## ZrSiO4 [I41/amd], interstitial N
DD-RSH-CAM results
remark: this charge state isn't settled
nearest-neighbour N–O distance, charge state +5: 1.18 Å
nearest-neighbour N–O distance, charge state +3: 1.23 Å
nearest-neighbour N–O distance, charge state 0: 1.32 Å
nearest-neighbour N–O distance, charge state -1: 1.44 Å